Computed values

Q: What does r²SCAN+rVV10 give for non-polar orthorhombic (Pbcn) HfO2 with Sr on 6.25% of the cation sites and compensating vacancies on 3.12% of the O sites, with the dopants filling adjacent cation planes in turn, normal to the polar phase's b axis (unstrained Hf$_{30}$Sr$_2$O$_{62}$ supercell)?
A: The effective CN of Sr is 5.8, the average bond length l$_{av}$ of Sr is 2.459 Å, the effective CN of Hf is 5.7, the average bond length l$_{av}$ of Hf is 2.078 Å, the effective CN of O is 2.8 and the average bond length l$_{av}$ of O is 2.082 Å.

Q: What does r²SCAN+rVV10 give for t-phase ZrO$_2$ (P42/nmc) with 3.12% Sr (cation-site basis) and 1.56% compensating O vacancies (O-site basis) (+2% biaxial strain relative to the polar phase's (111) plane, lowest-energy orientation for this phase, one Zr$_{31}$SrO$_{63}$ SQS cell) (remark: the tetragonal cell is distorted, and is tetragonal only on average)?
A: The effective CN of Sr is 6.9, the average bond length l$_{av}$ of Sr is 2.482 Å, the effective CN of Zr is 6.6, the average bond length l$_{av}$ of Zr is 2.152 Å, the effective CN of O is 3.3 and the average bond length l$_{av}$ of O is 2.156 Å.

Task: estimate the r²SCAN+rVV10 result for rutile-phase TiO$_2$ containing 1 Sr in place of Ti and 2 F in place of O per 16 formula units (stress-free P1 structure, lowest-energy arrangement identified) (remark: not checked against measurements; the rutile cell can't hold a distortion that may lower it).
Answer: effective coordination number (ECN) of strontium 5.9, greatest distance of any Sr atom from its ideal site 0.29 Å, greatest distance of any O atom from its ideal site 0.44 Å and greatest distance of any F atom from its ideal site 0.50 Å

Task: estimate the r²SCAN+rVV10 result for vacancy-compensated Sr-doped HfO$_2$ (monoclinic, P21/c) with 3.12% Sr on cation sites and 1.56% vacancies on O sites (0% biaxial strain relative to the polar phase's (001) plane, lowest-energy orientation for this phase, one Hf$_{31}$SrO$_{63}$ SQS cell).
Answer: effective CN of Sr 5.6, average bond length l$_{av}$ of Sr 2.391 Å, effective CN of Hf 6.6, average bond length l$_{av}$ of Hf 2.122 Å, effective CN of O 3.4 and average bond length l$_{av}$ of O 2.124 Å

Task: estimate the r²SCAN+rVV10 result for vacancy-compensated Sr-doped Hf$_{0.5}$Zr$_{0.5}$O$_2$ (monoclinic, P21/c) with 3.12% Sr on cation sites and 1.56% vacancies on O sites (+3% biaxial strain relative to the polar phase's (001) plane, lowest-energy orientation for this phase, one Zr$_{16}$Hf$_{15}$SrO$_{63}$ SQS cell).
Answer: effective CN of Sr 5.7, average bond length l$_{av}$ of Sr 2.399 Å, effective CN of Hf 6.5, average bond length l$_{av}$ of Hf 2.127 Å, effective CN of Zr 6.5 and average bond length l$_{av}$ of Zr 2.143 Å

Task: estimate the r²SCAN+rVV10 result for t-phase (P42/nmc) ZrO$_2$ containing 6.25 at.% Sr on a cation basis and compensating V_O on 3.12% of the O sites, with Sr successively filling adjacent cation planes parallel to (001) of the polar phase (unstrained Zr$_{30}$Sr$_2$O$_{62}$ supercell) (remark: the tetragonal cell is distorted, and is tetragonal only on average).
Answer: effective CN of Sr 7.5, average bond length l$_{av}$ of Sr 2.508 Å, effective CN of Zr 6.6, average bond length l$_{av}$ of Zr 2.146 Å, effective CN of O 3.3 and average bond length l$_{av}$ of O 2.151 Å

Q: What does r²SCAN+rVV10 give for perovskite (SrHfO$_3$)_8 containing 6 substitutional Ca at Sr positions (one special quasirandom structure, stress-free, space group P21/m) (remark: not checked against measurements)?
A: The effective coordination number (ECN) of strontium is 7.2, the greatest distance of any Sr atom from its ideal site is 0.23 Å, the mean distance between hafnium and its coordinating neighbours is 2.079 Å, the minimum Hf bond distance d$_{min}$ is 2.062 Å, the effective coordination number (ECN) of hafnium is 6 and the greatest distance of any Hf atom from its ideal site is 0.04 Å.

Q: What does r²SCAN+rVV10 give for perovskite (SrTiO$_3$)_4 containing 3 substitutional Ba at Sr positions (lowest arrangement found, (001) film at -3% biaxial strain, space group P4mm) (remark: not checked against measurements; for one orientation of the dopants)?
A: The effective coordination number (ECN) of strontium is 11.3, the greatest distance of any Sr atom from its ideal site is 0.21 Å, the mean distance between titanium and its coordinating neighbours is 1.918 Å, the minimum Ti bond distance d$_{min}$ is 1.814 Å, the effective coordination number (ECN) of titanium is 5.1 and the greatest distance of any Ti atom from its ideal site is 0.26 Å.

Q: What does r²SCAN+rVV10 give for perovskite (SrTiO$_3$)_4 containing 3 substitutional Ba at Sr positions (lowest arrangement found, (001) film clamped to the lattice of SrRuO3, space group P4mm) (remark: not checked against measurements; for one orientation of the dopants)?
A: The effective coordination number (ECN) of strontium is 11.7, the greatest distance of any Sr atom from its ideal site is 0.15 Å, the mean distance between titanium and its coordinating neighbours is 1.943 Å, the minimum Ti bond distance d$_{min}$ is 1.827 Å, the effective coordination number (ECN) of titanium is 5.4 and the greatest distance of any Ti atom from its ideal site is 0.20 Å.